Compound & Case & Theory & Remark & Mean energy of the Ta d level in the conduction band relative to the VBM [eV] & Lower edge of the Ta d level in the conduction band relative to the VBM [eV] & top of the Ta d states in the conduction band, measured from the valence band maximum [eV] & Degree of filling of the Ta d-derived band lying in the conduction band [%] & Ta character of the Ta d level in the conduction band [%] \\
\hline
Ta-doped Zn$_{2}$SnO$_{4}$ (P$_{4122}$) with 6.25% of the Sn sites substituted (7.7×10²⁰ cm⁻³) & periodic array of neutral dopants, at the undoped r2SCAN lattice, no spin-orbit coupling & LAK on r2SCAN geometries & not checked against measurements & 4.35 & 4.06 & 4.74 & 0.0 & 63 \\